{"compound": "Ca4Mg2Co3Rh", "space_group": "C2", "method": "hybrid DFT (HSE06)", "remark": "doubtful", "volume [Å³/atom]": 23.4}